Simulation summary

Within GGA-PBEsol, Hg<sub>2</sub>PdPt<sub>3</sub>Te<sub>6</sub> [P-3m1] is found to have a mean atomic volume of 24.1 Å^3/atom. Ag<sub>3</sub>H<sub>4</sub>LiPd<sub>2</sub> [Amm2] was studied in PET-MAD-S 1.6 (machine-learned potential), where its Debye temperature from elastic wave velocities equals 208.5 K. Within GGA-PBE, PtPd2 [I4/mmm] is found to have a mean density of states in a window of roughly ±0.2 eV centred on E<sub>F</sub> of 2.107 states/eV per atom. Within PBEsol+U, the (100) facet of CsCrCl<sub>3</sub> (cesium trichlorochromate(II)) [C2/m] (12.4 Å thin film) (remark: not the ground state; doubtful: it includes the strain energy of another functional's geometry) is found to have a specific surface energy of 0.11 J/m². A thin film exposing the (001) face of NiS (nickel sulphide) (ca. 14 Å thick, outermost sulfur exchanged for tellurium) was studied in r²SCAN, where its mean density of states in a window of roughly ±0.2 eV centred on E<sub>F</sub> equals 0.660 states/eV per atom. Within GGA-PBEsol, ordered AlP<sub>0.2</sub>As<sub>0.8</sub> [Imm2] is found to have a mean atomic volume of 22.4 Å^3/atom. Within PBE+D3(BJ), a two-dimensional crystal of massicot (plumbous oxide) (3L) is found to have a mean nearest-neighbour (NN) spacing of 2.255 Å, a distance between the outermost atomic planes of 14.54 Å and a mean interlayer distance of 5.906 Å. Within GGA-PBEsol, Ge<sub>Si</sub><sup>0</sup> (next to 1 Ge and 3 Sn) in ordered Si<sub>0.5</sub>Ge<sub>0.375</sub>Sn<sub>0.125</sub> [P3m1] (32 atoms per supercell) is found to have a mean density of states in a window of roughly ±0.4 eV centred on E<sub>F</sub> of 0.087 states/eV per atom. Within GGA-PBEsol, V<sub>O</sub><sup>0</sup> (site 3 of 4) in O<sub>7</sub>ScSi<sub>2</sub>Y [C2] (relative to the pure elements, supercell of 33 atoms) is found to have a formation energy E<sub>f</sub> of 5.64 eV. A two-dimensional crystal of CdI2-type iron diiodide (1 layer thick) was studied in r²SCAN (remark: not the ground state), where its magnetization M equals 1.33 μ_B/atom. HfO<sub>4</sub>W [P2<sub>1</sub>] was studied in GGA-PBEsol, where its lowest zone-center optical phonon frequency (negative if imaginary) equals 114.2 cm-1. ordered CsPbBr<sub>1.5</sub>Cl<sub>1.5</sub> [Fmmm] was studied in PET-OMAD-S+D3(BJ) (machine-learned potential), where its ΔH<sub>f</sub> equals -1.54 eV atom⁻¹.